Simulation summary

Q: What does LAK with a full core hole on r²SCAN geometries give for an O atom (neighbours Ga at 1.87 Å (which has 4 O), Ga at 1.93 Å (4 O), In at 2.13 Å (6 O); 1.46 Å from the defect) at an O vacancy (charge +2; the missing O was bonded to 1 In and 2 Ga; nearest metals Ga at 1.7 Å, In at 2.4 Å, Ga at 2.9 Å, Ga at 3.0 Å and In at 3.4 Å) in amorphous In-Ga-Zn oxide (In:Ga:Zn = 3:2:1) (remark: such values missed their lab check; a learned potential made the glass; includes a lasting rearrangement of the glass)?
A: The defect-induced shift of the same atom's O K-edge onset is -0.09 eV and the O K-edge XAS centroid shift vs. the same atom in the defect-free structure is -0.36 eV.

Task: estimate the DFT (PBEsol) result for Zr located at the Σ7 (0001) twist grain boundary of hcp Ru (one solute atom per 1.33 nm²) (remark: only its sign in r2SCAN was checked against measurements).
Answer: free-surface minus interface segregation energy per solute atom (Rice-Wang, negative = embrittling), with the most stable site on either fracture surface -0.91 eV

Task: estimate the harmonic transition-state theory on r²SCAN+rVV10//rev-vdW-DF2 result for the decomposition of surface-bound Al(CH3)3 to surface-bound Al(CH3)2 and CH3 on aluminum-terminated Ni2Al3(10-11) (remark: the same calculation in rev-vdW-DF2 missed its lab check on barriers; the saddle has no imaginary mode on a rigid slab).
Answer: log10 of the forward rate coefficient in s⁻¹ at 200 °C 12.5, log10 of the forward rate coefficient in s⁻¹ at 300 °C 12.5, log10 of the forward rate coefficient in s⁻¹ at 400 °C 12.5, log10 of the backward rate constant in site⁻¹ s⁻¹ at 300 °C and unit coverages 6.6 and log10 of the reaction probability per gas-surface collision at 300 °C 0.0

Task: estimate the RPBE on r²SCAN geometries result for Y diffusion by exchange with a vacancy in Ni2Si (Pnma, #62) (on Ni's site, paired with a vacancy of Ni, axes b < a < c, rich limits set by the pure elements or spontaneous vacancies, ignoring other compounds) (remark: the same calculation in r2SCAN missed its lab check; an upper bound; diffusion in real samples may be far faster).
Answer: diffusion activation energy at the equilibrium vacancy concentration under Ni-rich conditions 2.09 eV and diffusion activation energy at the equilibrium vacancy concentration under Si-rich conditions 1.32 eV

Task: estimate the r²SCAN ΔSCF on HSE06+D3(BJ) geometries result for an S atom (bonded to 3 Mo at 2.36 to 2.37 Å; 0.7 Å from the defect's centre; 1.7 Å into the monolayer MoS2 from the interface) at an S vacancy (charge -1; spin moment 1 μB; 1.5 Å into the monolayer MoS2 from the interface) in a stack of amorphous SiO2 on monolayer MoS2 (remark: atoms' shifts narrowly missed their lab check; one small model of the interface; the mean of any spin-split line; includes a wider rearrangement of the stack; atoms move off their sites).
Answer: S 2p binding energy shift with respect to the same atom without the defect -0.39 eV

Q: What does PBEsol on HSE06 geometries give for the Nb–F complex (Nb_Zr–F_O) in monoclinic ZrO2 (charge +1, spin 1/2, on the O site with 3 Zr at a mean 2.09 Å, about C1 symmetry, nucleus: Zr with 7 O at 2.05 to 2.31 Å, 3.5 Å from the atom with the most spin) (remark: hardly checked against measurements for such a metal; the isotropic part is numerically unsure by about 3 MHz; the isotropic part lacks core polarization)?
A: The isotropic component of the ⁹¹Zr hyperfine tensor is -5.98 MHz.

Task: estimate the r2SCAN meta-GGA result for the Sr–S complex (Sr_Hf–S_O) in monoclinic HfO2 (P21/c, #14) (charge -2, on the O site with 3 Hf at 2.04 to 2.14 Å).
Answer: ⟨q_Bader⟩ over 2 O atoms at 2.3 Å from the defect centre -1.34 e, Bader charge of one O atom 2.4 Å from the defect center -1.29 e, Bader charge of one Hf atom 2.7 Å from the defect center 2.53 e, Bader charge of one Hf atom 2.8 Å from the defect center 2.52 e, Bader charge of one O atom 2.8 Å from the defect center -1.29 e and Bader charge of one O atom 3.0 Å from the defect center -1.29 e

Task: estimate the r²SCAN+rVV10 result for the reaction O-H* + BCl3 + pyridine → O-BCl2* + pyridine·HCl (first ligand exchange) on (101)-oriented alpha-cristobalite SiO2 with a silanol number of 4.9 OH/nm2 (all single silanols) (1.63 nm² cell).
Answer: energy of the slab's highest occupied state with respect to vacuum prior to reaction -8.31 eV, E_LUMO of the slab vs. vacuum (before the step) -1.60 eV, ε_HOMO of the product slab relative to the vacuum level after removal of any volatile product -8.07 eV and energy of the slab's lowest unoccupied state relative to the vacuum level after reaction and removal of any gas-phase product -1.74 eV

Task: estimate the r²SCAN-D4//ωB97X-D3(BJ) result for the gas-phase ligand exchange Ru(CH3)Cp(CO)2 + Zn(C2H5)2 → Ru(C2H5)Cp(CO)2 + Zn(C2H5)(CH3) (remark: not checked against measurements; DFT didn't confirm the whole path; a lower saddle may exist; part of the path wasn't followed, so the barrier may be higher).
Answer: relative enthalpy ΔH of the singlet TS at 298 K (separated reactants as zero) 107.9 kJ/mol

Q: What does ωB97M-V/SMD//B3LYP-D4 give for the first transition state in the aqueous cleavage of the Si-Si bond of SiF3-Si(SiH3)(GeH3)2 (a cluster model of SiGe) by HF2⁻ (3 further explicit waters, etchant at 1 mol/L, associative path; at this point: Si-F forms)?
A: The Si-Si Wiberg bond order (bond to the leaving group) is 0.92, the intrinsic atomic orbital (IAO) charge on the Si center is 1.68 e, the charge of the departing Si atom in the intrinsic atomic orbital basis is -0.15 e and the Wiberg bond order (WBO) of the forming silicon–fluorine bond is 0.17.

Task: estimate the HSE06 hybrid DFT result for the vacancy–Ca complex (V_Al–Ca_Al) in AlN (net spin 0 μB at charge 0 and 1 μB at charge -1) (remark: a lower electronic state was found; such energies were too low in their lab check).
Answer: vertical emission energy for recombination of a conduction band electron with the defect in charge state 0 2.38 eV, E_abs for electron photoemission to the conduction band from q = -1 (vertical) 4.63 eV, vertical emission energy for radiative hole capture at charge state -1 0.96 eV and vertical absorption energy for exciting a valence band electron to the defect at charge 0 3.21 eV

Q: What does transition-state theory with Eckart tunneling on ωB97M-V//ωB97X-D3(BJ) give for Sb(N(CH3)2)3 + Al(CH3)3 → Sb(N(CH3)2)2(CH3) + Al(N(CH3)2)(CH3)2 (gas phase) (remark: not checked against measurements; overstated, as the saddle lies below the reactants)?
A: The log10 of the reaction efficiency k/k_coll at 100 °C in the high-pressure limit is -5.9, the log10 of the reaction efficiency k/k_coll at 200 °C in the high-pressure limit is -6.1, the log10 of the reaction efficiency k/k_coll at 300 °C in the high-pressure limit is -6.2 and the log10 of the reaction efficiency k/k_coll at 400 °C in the high-pressure limit is -6.2.

Task: estimate the LAK on r²SCAN geometries result for an O atom (bonded to 1 In and 2 Ga; 3.80 Å from the defect) at interstitial H (charge +1; as a hydroxyl; nearest metals Ga at 2.5 Å, Ga at 2.6 Å, In at 2.8 Å, Ga at 2.8 Å and Ga at 2.8 Å) in amorphous InGaO_x (In/Ga = 1/5) (remark: such values missed their lab check; a learned potential made the glass; includes a lasting rearrangement of the glass).
Answer: ¹⁷O quadrupolar coupling constant C_Q 4.78 MHz

Task: estimate the r2SCAN meta-GGA result for ordered Li-for-Mo substitution (1 per 16 Mo sites) in Mo (Im-3m, #229) (neutral Mo15Li cell of symmetry Pm-3m, in tension along [100], other stresses relaxed).
Answer: volumetric strain at a tensile strain of 13.9% 5.4 %, volumetric strain at a tensile strain of 15% 5.5 %, volumetric strain at a tensile strain of 16.2% 5.6 % and volumetric strain at a tensile strain of 17.5% 5.4 %

Q: What does r²SCAN on HSE06 geometries give for a N-on-B antisite in BN (F-43m, #216) (charge -1, spin 1/2, about Cs symmetry)?
A: The total spin-up minus spin-down population of the B atoms is 0.03 electrons and the total spin-up minus spin-down population of the N atoms is 0.97 electrons.

Q: What does r2SCAN meta-GGA give for an O atom (bonded to 2 In and 2 Zn; 2.57 Å from the defect) at interstitial H (charge +1; as a hydroxyl; nearest metals In at 2.4 Å, Zn at 2.5 Å, In at 2.6 Å, In at 2.7 Å and In at 3.0 Å) in non-crystalline In–Ga–Zn oxide with [In]:[Ga]:[Zn] = 5:1:6 (remark: such values missed their lab check; a learned potential made the glass)?
A: The ¹⁷O quadrupolar coupling constant C_Q is -3.04 MHz and the ηQ is 0.84.